DFT results

[DFT (r2SCAN)] CaLu2HfO6 (space group P-1): theoretical Eg = 3.27 eV
[hybrid DFT (HSE06)] Lu4Ni3O9 (space group P-1): theoretical Eg = 4.55 eV
[DFT (r2SCAN)] NiTcO3 (space group R-3): theoretical Eg = 1.53 eV
[r²SCAN+rVV10] BrF (space group P2_1): theoretical Eg = 1.62 eV
[DFT (r2SCAN)] AlNb3O6 (space group P6_322): theoretical Eg = 1.53 eV
[HSEsol] Cu2Mg2Se2S (space group P3m1): theoretical Eg = 1.94 eV
[r²SCAN+rVV10] MnOF (space group Cmmm): theoretical Eg = 1.06 eV
[hybrid DFT (HSE06)] PdPtS2 (space group Pmna): theoretical Eg = 1.26 eV